DFT results

Sc4Cu5Ag (Amm2)
functional: GGA-PBEsol
formation energy: -0.2 eV per atom